First-principles data

HfZrSiGeO8 (I-4m2)
functional: TPSS
calculated band gap E$_g$: 4.9 eV

β-tin silicon(110) surface, d$_{slab}$ = 11.9 Å
functional: SCC-DFTB (tight binding)
remark: doubtful: the k-mesh, or the interpolation on it, may be too coarse
mean density of states in a window of roughly ±0.2 eV centred on E$_F$: 0.415 states/eV per atom

Fe$_4$CoPtNi$_2$ (P4/mmm), B substitutional on Ni (next to 8 Fe and 4 Pt), 1 in every 8 substituted
functional: DFT (r2SCAN)
mean density of states in a window of roughly ±0.4 eV centred on E$_F$: 0.667 states/eV per atom
spin polarisation near the Fermi level: -57.49 %
total magnetic moment per cell: 57.33 μB
maximum site-projected spin moment: 2.947 μB

α-germanium telluride, Sb substitutional on Ge, Sb doping level: 25%
functional: DFT (PBE)
unit-cell parameter a: 4.243 Å
unit cell dimension c: 11.43 Å
⟨d⟩ from the doped site to its 3 NNs: 3.092 Å
relative variation of the volume per atom: 5.558 %

rutile TiO2 (P42/mnm), (100) surface, 6.9 Å film
functional: hybrid DFT (HSE06)
calculated band gap E$_g$: 3.7 eV
measured: bulk TiO2 (rutile, P42/mnm): band gap 3.03 eV

bismuth tellurochloride (BiTeCl) (P6$_3$mc), 2D sheet, 1L nanosheet
functional: PBE+D3(BJ)
formation energy per atom: -0.5 eV per atom

hafnium trisulfide (HfS$_3$) (P2$_1$/m), I substitutional on S (site 1 of 3), 16.7% I doping, +1.5% biaxial strain in the (001) plane
functional: PBE+D3(BJ)
unit-cell parameter a: 5.122 Å
unit cell dimension b: 3.626 Å
unit cell dimension c: 9.054 Å
average distance from the dopant site to its nearest neighbor: 2.565 Å
relative variation of the volume per atom: 2.317 %

ordered MgGa$_{0.5}$Al$_{1.5}$O$_4$ (Cm), neutral missing O atom (site 8 of 8), 28 atoms per supercell
functional: DFT (PBEsol)
mean radial displacement of the defect's first coordination shell (positive outward): -0.129 Å
largest displacement of a host atom: 0.610 Å

indium antimonide (InSb), slab cut parallel to the (110) plane, approximately 9 Å thick, with P on the outermost Sb sites
functional: DFT (PBEsol)
EA: 4.3 eV

ordered Cd$_{0.5}$Hg$_{0.5}$Te(11-20) surface (P3m1), d$_{slab}$ = 4.6 Å
functional: DFT (LDA)
calculated minimum direct band gap: 1.792 eV

GeSi2N4 (P21/m)
functional: DFT (PBE)
remark: doubtful: it includes the strain energy of another functional's geometry
formation energy per atom: -0.7 eV per atom

ordered Hf$_{0.75}$Ti$_{0.25}$C (R-3m), P substitutional on C (next to 3 Hf and 3 Ti), 1 in every 16 substituted
functional: SevenNet-0 (machine-learned potential)
ΔE$_{sub}$: -0.4 eV